First-principles data

r2SCAN+U run on tetragonal KMnCl3 (No. 127) finished: absolute value of eQV_zz/h at the manganese nucleus = 8.02 MHz, highest-frequency Mn NQR line = 2.41 MHz